Computed values

Calculations on a shorted capacitor of polar (Pca21) Hf0.5Zr0.5O2 (001) between Ti-ended TiN(111) electrodes (10 cation planes thick, ordered alloy, rock-salt TiN strained to fit the film, abrupt single-domain model, polarization counted from cubic fluorite) with PBEsol with a finer k-mesh on r2SCAN+rVV10 geometries (remark: the same calculation in r2SCAN+rVV10 missed its lab check; includes any change in the interface's bonding) yield an n-type SBH difference between polarization states (away from minus toward the electrode) of 0.26 eV.

Calculations on the ionizing collision of an electron with a free RuOCl3 molecule producing RuCl3 + O⁺ + 2e with PBE0-D3(BJ)//ωB97X-D3(BJ) (remark: not checked against measurements) yield a thermochemical reaction threshold ΔE(0 K) of 17.83 eV.

Calculations on Co on Al's site at the coherent twin boundary on (111) in Al3Sc (scandium trialuminide) (space group Pm-3m) with DFT-r2SCAN yield a shortest interatomic distance from Co at the site adjacent to the fault plane (closest site) of 2.679 Å, a cobalt Bader net charge away from the fault (bulk-like site) of -1.00 e, a distance between Co and its closest neighboring atom, far from the fault of 2.779 Å and a relaxation volume far from the fault of -5.3 Å^3.

Calculations on N_i in ordered Hf0.5Zr0.5O2 (space group Pc) (polar orthorhombic phase, Hf and Zr in alternate (001) planes, charge -1, on the O site with 2 Zr at 2.04 to 2.16 Å and 1 Hf at 2.13 Å, atom: O with 1 N at 1.48 Å, 3 Zr at 2.22 to 2.77 Å and 2 Hf at 2.36 to 2.87 Å, part of the defect) with r2SCAN ΔSCF (remark: such values missed their lab check) yield an O 1s core-level shift with respect to the site-averaged pristine bulk value of 0.98 eV, an O 1s initial-state CLS vs. site-averaged O in the defect-free host of 1.09 eV and a screening contribution to the O 1s binding-energy shift vs. the oxygen site average in the pristine crystal of -0.11 eV.

Calculations on the elementary step MoO2Br2(ads) + H(ads) → MoO2Br(ads) + HBr(ads) on the Si-terminated (110) surface of Mo3Si with RPBE//rev-vdW-DF2 (remark: only an estimate, as no saddle converged) yield an energy barrier measured from the isolated adsorbed reactants of 1.19 eV.

With ωB97M-V//ωB97X-D3(BJ), we obtain for the gas-phase dissociative ionization e⁻ + YHEt2 → YEt2⁺ + H + 2 e⁻ (remark: not checked against measurements) a thermochemical reaction threshold ΔE(0 K) of 8.29 eV.

Calculations on the gas-phase reaction HfI4 + SiH(OSiH3)3 → HfHI3 + SiI(OSiH3)3 (second reactant: a molecular model of a hydride; surface modeled: silica) with ωB97X-D3(BJ) yield a length of the reacting Hf–I bond in the first reactant of 2.64 Å, a MBO(Hf–I) for the reacting bond in the first reactant of 1.26, a Hirshfeld atomic charge on hafnium in reactant 1 of 0.39 e, a length of the silicon–hydrogen bond that reacts in the second reactant of 1.47 Å, a MBO(Si–H) for the reacting bond in the second reactant of 0.97 and a net atomic charge of the reacting Si in reactant 2 by Hirshfeld partitioning of 0.56 e.

Calculations on Cu_In in cubic indium(III) oxide (S6 site of the In sublattice, net charge +2, 1x10^20 defects per cm^3, ignoring scattering by free electrons and holes) with HSE06 (partly with r2SCAN force constants) + T-matrix and Boltzmann transport (remark: the same calculation in r2SCAN missed its lab check on dopants that give free carriers; the defect's scattering is probably a little low) yield an average phonon-defect relaxation rate 1/τ at 0.5 THz, force-constant change only of 0.041 ns⁻¹, an average phonon-defect relaxation rate 1/τ at 1 THz, force-constant change only of 0.53 ns⁻¹, an average phonon-defect relaxation rate 1/τ at 1.5 THz, force-constant change only of 2.2 ns⁻¹, an average phonon-defect relaxation rate 1/τ at 2 THz, force-constant change only of 5.9 ns⁻¹, an average phonon-defect relaxation rate 1/τ at 3 THz, force-constant change only of 34 ns⁻¹ and an average phonon-defect relaxation rate 1/τ at 4 THz, force-constant change only of 65 ns⁻¹.

Calculations on gaseous GeH2(SMe2) (name: (dimethyl sulfide)dihydridogermanium) with ωB97M-V//ωB97X-D3(BJ) yield an energy change on structural relaxation of the cation after vertical ionization of -0.66 eV.

Calculations on the reaction ZnEt2 → ZnEt* + Et* (ZnEt2 = diethylzinc) on bare Mo(110) (1.12 nm² cell) with rev-vdW-DF2//r2SCAN+rVV10 (remark: r2SCAN+rVV10 missed its lab check on barriers; the saddle may be that of another motion) yield an activation energy from the adsorbed state of 0.02 eV and a transition-state level, with the zero of energy at the separated reactants of -1.66 eV.

With optB88-vdW//rev-vdW-DF2, we obtain for Al(CH3CH(CH2)CH3)(acac)* → Al(CH3CH(CH2)CH3)* + acac* on Al/Co-terminated CoAl(110) (acac: acetylacetonate) (remark: the same calculation in rev-vdW-DF2 missed its lab check; the program warned about an electronic state; the saddle has no imaginary mode on a rigid slab; DFT didn't follow the whole path) an Ea from the adsorbed reactant of 0.91 eV.

Calculations on the band of the Si-O stretch of OH bonded to Si (mixed with the bend of OH bonded to Si; motion of the slab's own bonds; 4 modes per cell) at the reacting site before the step O-H* + SiH2I2 → O-SiH2I* + HI on α-cristobalite SiO2(101) with 4.9 single silanols per nm² (1.6 nm² cell) with DFT-PBEsol (remark: not checked against measurements; rough, from few k-points) yield an infrared band strength per cell, summed over the two in-plane axes of 610 km/mol.

Calculations on a Zn atom (neighbours O at 1.92, 1.99 and 1.99 Å; H at 1.78 Å; nearest metal Zn at 2.83 Å; 1.78 Å from the defect) at interstitial H (charge 0; as H on metal; nearest metals Zn at 1.6 Å, Zn at 1.8 Å, In at 2.7 Å, Zn at 2.9 Å and Zn at 2.9 Å) in a-In-Zn-O (cation ratio In:Zn = 1:5) with DFT-r2SCAN (remark: a learned potential made the glass; the structure isn't a minimum in HSE06; this form is never the stable one in HSE06) yield a s contribution to the local spin moment in the PAW sphere of -0.005 electrons, a p spin population ρp inside the atom's PAW sphere of 0.010 electrons and a net spin of d character in the atom's projector augmented-wave sphere of 0.031 electrons.

With ωB97M(2)//PBE0-D3(BJ), we obtain for the gas-phase reaction ZrCp(NMe2)3 + NH3 → Zr(NH2)(NMe2)3 + CpH (remark: not checked against measurements; the barrier from the reactants' complex may be much higher) a ΔH^‡ at 298 K for one step, referenced to isolated reactants of 137.7 kJ/mol.

Calculations on the aqueous cleavage of the Si-C bond of SiF-CH2 at a corner of the cage Si4(CH2)6, whose other corners bear H (a cluster model of SiC) by OH⁻ (3 additional explicit water molecules, 1 M etchant, associative mechanism) with ωB97M-V/SMD//B3LYP-D4 (remark: this method missed its lab check) yield an electronic energy of the pre-reaction complex with respect to the separated reactants of -25.3 kJ/mol, a ΔE‡_el (separated reactants → TS1, Si-O bond formation) of 10.8 kJ/mol, an electronic energy of the intermediate adduct with respect to the isolated reactants of -18.3 kJ/mol, a relative electronic energy of transition state 2 (Si-C scission and H transfer, separated reactants as zero) of 58.4 kJ/mol and a product complex (PC) electronic energy relative to infinitely separated reactants of -136.9 kJ/mol.

With scalar-relativistic r2SCAN, we obtain for the isolated neutral Zn–Ba diatomic system (different orbitals for different spins, lowest state found) (remark: spin-contaminated, so the true ground state's may differ) a net number of unpaired spins at a separation of 0.3 Å of 0.00, a net number of unpaired spins at a separation of 0.35 Å of 0.00 and a net number of unpaired spins at a separation of 0.4 Å of 0.00.